First-principles data

- aqueous-phase conversion of H2SO4 and Ti(OH)3(OTi(OH)3) to Ti(OH)3(OS(O)2(OH)) and Ti(OH)4, undissociated solutes at 1 mol L⁻¹ in pure water, no explicit solvent molecules: DLPNO-CCSD(T)/CBS//B3LYP-D4 plus ωB97M-V/SMD solvation (remark: checked against only a few measurements) ΔG at 25 °C 1.2 kJ mol⁻¹
- bare W(110) versus amorphous Si3N4 with 4.3 NH2 and 4.3 NH per nm², initial uptake of bis(tert-butylimido)bis(dimethylamido)molybdenum after the inhibitor aniline (100 Pa; a layer with a one-molecule gap in each cell wherever it stays), precursor supplied at 10 Pa: transition-state theory on rev-vdW-DF2//r²SCAN+rVV10 (no better than guessing on published processes) (remark: this method missed its lab check on sticking probabilities; first steps on ideal surfaces, not a film's selectivity; one patch of a glass that a learned potential made; the slab has a lower form; this approach missed its lab check on selectivity; uptake on W(110) may be too high) log10 uptake rate on W(110) minus log10 uptake rate on Si3N4 at 150 °C 6.9, log10 uptake rate on W(110) minus log10 uptake rate on Si3N4 at 250 °C 7.3
- iridium (Ir): LAK (remark: not checked against measurements) AFS (sum of spin-up and spin-down) 80.7 Å⁻², average Fermi velocity 8.96 ×10⁵ m/s, density of states at the Fermi level 0.837 states/(eV atom)
- amorphous SiO2 after drying, with 1.4 free OH/nm² and exposed, strained Si centers, C atom (bonded to 3 H and Si; C-Si 1.87 Å; one of 5 alike) of intact adsorbed SiMe3(NHSiMe3), surface coverage 0.69 nm⁻²: r²SCAN ΔSCF on r²SCAN+rVV10 geometries (remark: its lab check passed, but had no case like this; one small patch, and a learned potential made the glass; the surface is metastable, as it has a lower form) C 1s binding energy (referenced to the vacuum level of the adsorbate-free surface, calibrated to one measured line) 290.58 eV
- amorphous Si3N4 with 4.3 NH2 and 4.3 NH per 100 Å² of surface, reaction Mo(CO)6 → MoC6O6(NH2)* (in which the surface's Si-N bond parts, with what it took from the surface in brackets) at a full inhibitor layer of acetylacetone (enol) (bound by Hacac + NH2* → C5H7O2* + NH3; 3.4 per nm²), less one molecule per cell,, 1.16 nm² supercell, gas pressure 10 Pa: transition-state theory on ωB97M-V//r²SCAN+rVV10 (remark: not checked against measurements; an unconfirmed saddle; its edge-sharing tetrahedra may be unusually reactive; one patch of a glass that a learned potential made; the slab has a lower form; with estimated vibrations) decadic logarithm of the rate coefficient in s⁻¹ for reaction out of the adsorbed state at 250 °C -5.8
- ZB AlN containing 66.7% gallium (cation basis), stress-free, Ga32Al16N48 SQS supercell, one configuration: PBEsol (remark: the same calculation in HSE06 missed its lab check) calculated bandgap (counting any defect levels) 2.42 eV
- Si substitution for Sc at the coincidence-lattice interface between Al3Sc(111) and O-terminated α-quartz SiO2(0001), lowest-energy site, one solute atom per 0.87 nm², 3:4 surface unit cell match, twist angle 30°, SiO2 strain 1.7% and 1.7%: r2SCAN (remark: an idealized interface, with no sites tried inside the SiO2; the partner has distorted; a lower structure may exist) distance from the Si solute to the nearest Al atom 2.42 Å, distance from the Si solute to the nearest Sc atom 2.68 Å, distance from the Si solute to the nearest O atom 3.32 Å, Voronoi volume of the Si solute 19.4 Å³
- splitting of C2H6* into 2 CH3* on the PtSi(011) slab terminated by Si atoms (axes ordered b < a < c): rev-vdW-DF2 r‡(C–C), breaking bond 2.19 Å, magnitude of the imaginary frequency at the transition state in the rigid-slab approximation 740 cm-1, q_Bader(ads) at the TS -0.19 e, ZPE correction to Ea,fwd -0.12 eV
- 4H-SiC in P63mc, Ta on C's site, on the 2a site with 4 Si neighbours at a mean 1.89 Å: HSE06 (remark: spin-orbit coupling matters here, and is left out; less sure for a partly filled d or f shell; the host's gap may be too narrow) charge-state transition level (3+/2+) referenced to the VBM 0.40 eV, charge-state transition level (3+/2+) under the CBM 2.74 eV, charge-state transition level (2+/+) referenced to the VBM 1.28 eV, charge-state transition level (2+/+) under the CBM 1.86 eV, charge-state transition level (+/0) referenced to the VBM 2.43 eV, donor ionization energy (+/0) 0.71 eV
- amorphous In-Ga-Zn oxide (In:Ga:Zn = 4:1:1), O atom (neighbours Ga at 1.80 Å (which has 4 O), In at 2.13 Å (6 O), In at 2.14 Å (6 O)), defect-free, quenched sample 4: r2SCAN (remark: not checked against measurements; a learned potential made the glass) O 1s binding energy shift in the initial-state approximation, relative to the O mean in the pristine film -0.04 eV
- Zr4Al3 in P6/mmm, interstitial Al, Al-Al dumbbell on Al's site, oriented about ⟨112⟩: r²SCAN + dilute-defect thermodynamics with r²SCAN vibrations (remark: not checked against measurements; uses lower magnetic states in which it wasn't relaxed) base-10 logarithm of the equilibrium number of defects per lattice site at 400 °C in the stoichiometric compound -30.6, lg cd at thermal equilibrium, 400 °C, +0.2 at.% Al off stoichiometry, cd per lattice site -25.9, lg cd at thermal equilibrium, 400 °C, +0.2 at.% Zr off stoichiometry, cd per lattice site -35.3
- gaseous Ir(C5Me5)(cod), from the crystal with space group P21/c, 4 formula units per primitive cell, hypothetical packing copied from the Co analogue: rev-vdW-DF2 total dipole moment 2.14 D, mean distance between bonded iridium and carbon atoms 2.197 Å